Calculated properties

HSE06 predicts that trigonal BaMg₂FeH₈ (101̄1) (P3̄m1, no. 164) (outermost layer a half-occupied layer of Ba, subsurface 2 H, from the bulk band edges) has a conduction band minimum below the vacuum level of 0.40 eV.

r²SCAN predicts that the (01-12) surface of rhombohedral YOF (R-3m) (ending in OF over Y, from the bulk band edges) has a conduction band minimum below the vacuum level of 1.33 eV.

r²SCAN predicts that skutterudite Rh₂Ge₃Se₃ (112̄0) (outermost layer Ge₂Se₂, subsurface Rh₄Ge₂Se₂, from the bulk band edges) has a conduction band minimum below the vacuum level of 4.17 eV.

HSE06 predicts that tetragonal Ag₂InAlSe₄ (1 0 1) (I4̄, no. 82) (outermost layer Se, subsurface In, from the bulk band edges) has a conduction band minimum below the vacuum level of 4.63 eV.

HSE06 predicts that monoclinic MnC₂O₄·2H₂O (2 0 1̄) (outermost layer 2 H, subsurface O and MnC₂O₄, from the bulk band edges) has a conduction band minimum below the vacuum level of 1.55 eV.

HSE06 gives the (110) surface of Bi3GaO6 (Cmc21) (ending in O over Bi, O and Ga, from the bulk band edges) a conduction band minimum below the vacuum level of 2.46 eV.

HSE06 predicts that monoclinic Ca₂LuRuO₆ (1 0 1̄) (P2₁/c, no. 14) (outermost layer O, subsurface O, O and Ca, from the bulk band edges) has a conduction band minimum below the vacuum level of 3.85 eV.

r2SCAN+rVV10 predicts that trigonal Ba₃TeS₂ (101̄1) (P3̄m1, no. 164) (outermost layer a half-occupied layer of Te, subsurface Ba, from the bulk band edges) has a conduction band minimum below the vacuum level of 2.75 eV.

r²SCAN predicts that the (10-10) surface of Ba3Zr2TiO9 (P-3m1) (ending in half a plane of O over BaZrO, 2 O and BaZrO, from the bulk band edges) has a conduction band minimum below the vacuum level of 3.40 eV.

HSE06 gives monoclinic Sr₃CuIrO₆ (0 1 0) (C2/c, no. 15) (outermost layer Sr₂O₂, subsurface Sr, from the bulk band edges) a conduction band minimum below the vacuum level of 1.60 eV.

r²SCAN gives the (001) surface of Sr2Cu2CoO2S2 (I4/mmm) (ending in half a plane of Cu over S, from the bulk band edges) a conduction band minimum below the vacuum level of 3.71 eV.

HSE06 gives the (010) surface of CuSO4 (Pnma) (ending in half a plane of Cu over O, from the bulk band edges) a conduction band minimum below the vacuum level of 5.32 eV.

r²SCAN predicts that monoclinic PdPt₂F₉ (1 1 2̄) (C2, no. 5) (outermost layer PtF₂, subsurface F, from the bulk band edges) has a conduction band minimum below the vacuum level of 7.28 eV.

r²SCAN gives monoclinic CaSi(PO₄)₂ (0 0 1) (C2/m, no. 12) (outermost layer a half-occupied layer of Ca, subsurface O, from the bulk band edges) a conduction band minimum below the vacuum level of -1.31 eV.

r2SCAN+U+rVV10 gives the (111) surface of Cs3TiCl6 (C2/c) (ending in Cs over Cs and Cl, from the bulk band edges) a conduction band minimum below the vacuum level of 2.44 eV.

r²SCAN gives the (100) surface of AlVO4 (C2/m) (ending in O over V, from the bulk band edges) a conduction band minimum below the vacuum level of 6.97 eV.

r2SCAN+rVV10 gives monoclinic Sr₅SeS₄ (1 0 1) (C2/m, no. 12) (outermost layer Sr₅SeS₄, subsurface Sr₅SeS₄, from the bulk band edges) a conduction band minimum below the vacuum level of 2.05 eV.

r2SCAN+U predicts that rhombohedral ZnNiO₂ (101̄1) (R3̄m, no. 166) (outermost layer a half-occupied layer of Zn, subsurface O, from the bulk band edges) has a conduction band minimum below the vacuum level of 2.54 eV.

r²SCAN gives monoclinic Sr₆Mg₇H₂₆ (5 1 2̄) (C2/m, no. 12) (outermost layer a half-occupied layer of H, subsurface H, H, a half-occupied layer of H and 2 H, from the bulk band edges) a conduction band minimum below the vacuum level of 1.82 eV.

r²SCAN gives NASICON-type BaTi₄(PO₄)₆ (101̄1) (outermost layer O, subsurface O, PO₂ and Ti, from the bulk band edges) a conduction band minimum below the vacuum level of 6.90 eV.

HSE06 gives cubic Ca₆NbO₈ (1 0 0) (Fm3̄m, no. 225) (outermost layer Ca₂NbO₄, subsurface O, from the bulk band edges) a conduction band minimum below the vacuum level of 1.66 eV.

r²SCAN predicts that orthorhombic Y₂CuO₄ (1 1 1) (Cmce, no. 64) (outermost layer O, subsurface 2 Cu, from the bulk band edges) has a conduction band minimum below the vacuum level of 5.04 eV.

HSE06 gives the (103) surface of CuBS2 (I-42d) (ending in half a plane of S over Cu, from the bulk band edges) a conduction band minimum below the vacuum level of 3.70 eV.

r²SCAN gives orthorhombic LaY₂TaO₇ (0 1 1) (Cmcm, no. 63) (outermost layer O, subsurface 2 O, from the bulk band edges) a conduction band minimum below the vacuum level of 2.10 eV.